We ran r2SCAN on a dilute Cu solute in ScHfMo3C5 in Pmn21 and found that its enthalpy of solution of Cu is 2.98 eV, its copper solution energy E_sol at saturation is 2.98 eV, its Cu solute misfit volume ΔV is 9.6 Å³ and its heat of solution at saturation minus that from the element is 0.00 eV.
We ran r2SCAN on a dilute Cu dopant in Zr16Si4C5N15 in #156 and found that its enthalpy of solution of Cu is 0.29 eV, its copper solution energy E_sol at saturation is 0.48 eV, its Cu solute misfit volume ΔV is 0.2 Å³ and its heat of solution at saturation minus that from the element is 0.19 eV.